HfPbSi3O9 (space group No. 188) by PBEsol → electron effective mass 1.59 electron masses
Al6GaN7 (space group No. 160), at 20 GPa by PBE+D3 → electron effective mass 0.38 electron masses